Calculated properties

| Formula | Symmetry | Theory | Result |
|---|---|---|---|
| TaBiPb$_2$O$_6$ | R-3 | r²SCAN shifted to the HSE06 gap | long-wavelength refractive index 2.49; ε$_{inf}$ 6.18; refractive index at a wavelength of 589 nm 2.62; Δn(λ → ∞) 0.011; birefringence at a wavelength of 589 nm 0.024; reciprocal dispersive power 15 |
| KNa2In3Cl6 | C2/m | r²SCAN+rVV10 shifted to the HSE06 gap | long-wavelength refractive index 1.94; ε$_{inf}$ 3.78; refractive index at a wavelength of 589 nm 2.03; Δn(λ → ∞) 0.007; birefringence at a wavelength of 589 nm 0.030; reciprocal dispersive power 14 |
| CoPmLi$_2$H$_8$ | P-3m1 | r²SCAN shifted to the HSE06 gap | long-wavelength refractive index 2.31; ε$_{inf}$ 5.32; refractive index at a wavelength of 589 nm 2.49; Δn(λ → ∞) 0.040; birefringence at a wavelength of 589 nm 0.011; photon energy hν at the 1 per micron onset of direct absorption 2.78 eV |
| Al$_2$PbI$_2$Br$_6$ | C2/m | r²SCAN+rVV10 shifted to the HSE06 gap | long-wavelength refractive index 1.93; ε$_{inf}$ 3.71; refractive index at a wavelength of 589 nm 1.99; Δn(λ → ∞) 0.131; birefringence at a wavelength of 589 nm 0.155; reciprocal dispersive power 21 |
| C$_{11}$H$_{16}$NO$_5$P | P2$_1$ | r²SCAN+rVV10 shifted to the HSE06 gap | long-wavelength refractive index 1.65; ε$_{inf}$ 2.72; refractive index at a wavelength of 589 nm 1.67; Δn(λ → ∞) 0.091; birefringence at a wavelength of 589 nm 0.100; reciprocal dispersive power 36 |
| PrKSeS | R3m | r²SCAN+rVV10 shifted to the HSE06 gap | long-wavelength refractive index 2.23; ε$_{inf}$ 4.99; refractive index at a wavelength of 589 nm 2.37; Δn(λ → ∞) 0.130; birefringence at a wavelength of 589 nm 0.175; reciprocal dispersive power 11 |
| C18H42O2OsP2 | P-1 | r²SCAN+rVV10 shifted to the HSE06 gap | long-wavelength refractive index 1.72; ε$_{inf}$ 2.96; refractive index at a wavelength of 589 nm 1.75; Δn(λ → ∞) 0.112; birefringence at a wavelength of 589 nm 0.131; reciprocal dispersive power 33 |
| PtTeIBr | P2$_1$/m | r²SCAN+rVV10 shifted to the HSE06 gap | long-wavelength refractive index 4.20; ε$_{inf}$ 17.6; refractive index at a wavelength of 589 nm 5.21; Δn(λ → ∞) 1.138; birefringence at a wavelength of 589 nm 1.116; photon energy hν at the 1 per micron onset of direct absorption 1.10 eV |
| CeRbFr$_2$Cl$_6$ | Fm-3m | r²SCAN+U shifted to the HSE06 gap | long-wavelength refractive index 1.55; ε$_{inf}$ 2.41; refractive index at a wavelength of 589 nm 1.57; reciprocal dispersive power 57; photon energy hν at the 1 per micron onset of direct absorption 5.64 eV; calculated onset–gap separation (E$_{onset}$ − E$_{gap}$) 1.31 eV |
| Mn$_2$O$_5$P | Pnma | r²SCAN+U shifted to the HSE06 gap | long-wavelength refractive index 1.94; ε$_{inf}$ 3.78; refractive index at a wavelength of 589 nm 2.17; Δn(λ → ∞) 0.137; birefringence at a wavelength of 589 nm 0.133; photon energy hν at the 1 per micron onset of direct absorption 2.17 eV |
| Mn$_2$Rb$_3$Cl$_7$ | I4/mmm | r²SCAN+U+rVV10 shifted to the HSE06 gap | long-wavelength refractive index 1.70; ε$_{inf}$ 2.89; refractive index at a wavelength of 589 nm 1.73; Δn(λ → ∞) 0.004; birefringence at a wavelength of 589 nm 0.004; reciprocal dispersive power 41 |
| Mg$_2$BaAs$_2$ | I4/mmm | r²SCAN+rVV10 shifted to the HSE06 gap | long-wavelength refractive index 2.93; ε$_{inf}$ 8.57; refractive index at a wavelength of 589 nm 3.48; Δn(λ → ∞) 0.167; birefringence at a wavelength of 589 nm 0.391; photon energy hν at the 1 per micron onset of direct absorption 2.01 eV |
| LiH$_3$Se$_2$ | C2/m | r²SCAN+rVV10 shifted to the HSE06 gap | long-wavelength refractive index 1.86; ε$_{inf}$ 3.45; refractive index at a wavelength of 589 nm 1.92; Δn(λ → ∞) 0.207; birefringence at a wavelength of 589 nm 0.247; reciprocal dispersive power 19 |
| C19H16N2OS | P1 | r²SCAN+rVV10 shifted to the HSE06 gap | long-wavelength refractive index 1.87; ε$_{inf}$ 3.48; refractive index at a wavelength of 589 nm 1.94; Δn(λ → ∞) 0.328; birefringence at a wavelength of 589 nm 0.409; reciprocal dispersive power 13 |
| CsEuB$_3$H$_{12}$ | P2$_1$2$_1$2 | r²SCAN shifted to the HSE06 gap | long-wavelength refractive index 1.63; ε$_{inf}$ 2.67; refractive index at a wavelength of 589 nm 1.66; Δn(λ → ∞) 0.008; birefringence at a wavelength of 589 nm 0.009; reciprocal dispersive power 27 |
| Mn$_2$RbCs$_2$F$_7$ | I4/mmm | r²SCAN+U shifted to the HSE06 gap | long-wavelength refractive index 1.54; ε$_{inf}$ 2.36; refractive index at a wavelength of 589 nm 1.55; Δn(λ → ∞) 0.001; birefringence at a wavelength of 589 nm 0.001; reciprocal dispersive power 74 |
| PuCaLi$_2$O$_6$ | R-3 | r²SCAN shifted to the HSE06 gap | long-wavelength refractive index 2.14; ε$_{inf}$ 4.58; refractive index at a wavelength of 589 nm 2.30; Δn(λ → ∞) 0.125; birefringence at a wavelength of 589 nm 0.189; photon energy hν at the 1 per micron onset of direct absorption 2.45 eV |
| C$_{36}$H$_{12}$F$_4$N$_4$ | P-1 | r²SCAN+rVV10 shifted to the HSE06 gap | long-wavelength refractive index 2.53; ε$_{inf}$ 6.43; refractive index at a wavelength of 589 nm 1.24; Δn(λ → ∞) 0.820; birefringence at a wavelength of 589 nm 2.564; photon energy hν at the 1 per micron onset of direct absorption 0.79 eV |
| RhAuS$_2$ | R-3m | r²SCAN shifted to the HSE06 gap | long-wavelength refractive index 3.24; ε$_{inf}$ 10.5; refractive index at a wavelength of 589 nm 3.81; Δn(λ → ∞) 0.228; birefringence at a wavelength of 589 nm 0.476; photon energy hν at the 1 per micron onset of direct absorption 2.34 eV |
| LaAsS$_3$ | P2$_1$/m | r²SCAN shifted to the HSE06 gap | long-wavelength refractive index 2.73; ε$_{inf}$ 7.47; refractive index at a wavelength of 589 nm 2.97; Δn(λ → ∞) 0.252; birefringence at a wavelength of 589 nm 0.328; photon energy hν at the 1 per micron onset of direct absorption 2.78 eV |
| FeCm$_3$O$_6$ | Cmc2$_1$ | r²SCAN+U shifted to the HSE06 gap | long-wavelength refractive index 2.13; ε$_{inf}$ 4.53; refractive index at a wavelength of 589 nm 2.19; Δn(λ → ∞) 0.061; birefringence at a wavelength of 589 nm 0.078; reciprocal dispersive power 23 |
| PbRbI$_2$F | P4/mmm | r²SCAN shifted to the HSE06 gap with spin–orbit coupling | long-wavelength refractive index 2.26; ε$_{inf}$ 5.13; refractive index at a wavelength of 589 nm 2.53; Δn(λ → ∞) 0.632; birefringence at a wavelength of 589 nm 0.926; photon energy hν at the 1 per micron onset of direct absorption 1.15 eV |
| DyBi2O4Br | P4/mmm | r²SCAN shifted to the HSE06 gap | long-wavelength refractive index 2.27; ε$_{inf}$ 5.17; refractive index at a wavelength of 589 nm 2.37; Δn(λ → ∞) 0.093; birefringence at a wavelength of 589 nm 0.096; photon energy hν at the 1 per micron onset of direct absorption 3.06 eV |
| delta-cadmium iodate | - | r²SCAN+rVV10 shifted to the HSE06 gap | long-wavelength refractive index 2.03; ε$_{inf}$ 4.11; refractive index at a wavelength of 589 nm 2.08; Δn(λ → ∞) 0.036; birefringence at a wavelength of 589 nm 0.041; reciprocal dispersive power 25 |
| CsNaPtBr6 | P312 | r²SCAN+rVV10 shifted to the HSE06 gap | long-wavelength refractive index 1.90; ε$_{inf}$ 3.62; refractive index at a wavelength of 589 nm 2.02; Δn(λ → ∞) 0.004; birefringence at a wavelength of 589 nm 0.013; reciprocal dispersive power 8.2 |
| Rb$_2$Pu$_3$O$_{14}$Te$_2$ | P-1 | r²SCAN shifted to the HSE06 gap | long-wavelength refractive index 1.94; ε$_{inf}$ 3.75; refractive index at a wavelength of 589 nm 2.02; Δn(λ → ∞) 0.124; birefringence at a wavelength of 589 nm 0.159; reciprocal dispersive power 13 |
| PuK$_2$Br$_6$ | C2/m | r²SCAN+rVV10 shifted to the HSE06 gap | long-wavelength refractive index 1.87; ε$_{inf}$ 3.50; refractive index at a wavelength of 589 nm 1.99; Δn(λ → ∞) 0.051; birefringence at a wavelength of 589 nm 0.128; photon energy hν at the 1 per micron onset of direct absorption 2.23 eV |
| MnBaGe$_2$Cl$_8$ | P-1 | r²SCAN+U+rVV10 shifted to the HSE06 gap | long-wavelength refractive index 1.92; ε$_{inf}$ 3.69; refractive index at a wavelength of 589 nm 1.97; Δn(λ → ∞) 0.056; birefringence at a wavelength of 589 nm 0.068; reciprocal dispersive power 23 |
| C14H10N2O9Zn | C2/c | r²SCAN+rVV10 shifted to the HSE06 gap | long-wavelength refractive index 1.73; ε$_{inf}$ 3.01; refractive index at a wavelength of 589 nm 1.77; Δn(λ → ∞) 0.317; birefringence at a wavelength of 589 nm 0.352; reciprocal dispersive power 26 |
| Ga$_2$LiNaSe$_4$ | I-4 | r²SCAN+rVV10 shifted to the HSE06 gap | long-wavelength refractive index 2.29; ε$_{inf}$ 5.25; refractive index at a wavelength of 589 nm 2.42; Δn(λ → ∞) 0.034; birefringence at a wavelength of 589 nm 0.022; reciprocal dispersive power 13 |
| K2IF7 | C2/c | r²SCAN shifted to the HSE06 gap | long-wavelength refractive index 1.62; ε$_{inf}$ 2.61; refractive index at a wavelength of 589 nm 1.65; Δn(λ → ∞) 0.041; birefringence at a wavelength of 589 nm 0.036; reciprocal dispersive power 29 |
| C18H26Lu2N2O20 | P-1 | r²SCAN+rVV10 shifted to the HSE06 gap | long-wavelength refractive index 1.65; ε$_{inf}$ 2.74; refractive index at a wavelength of 589 nm 1.68; Δn(λ → ∞) 0.206; birefringence at a wavelength of 589 nm 0.227; reciprocal dispersive power 33 |